crystal; symmetry; case; theory; calculated smallest direct gap [eV]
Rb2TeCl4I2; I4/mmm; at p = 4.5 GPa; CAM-B3LYP; 4.932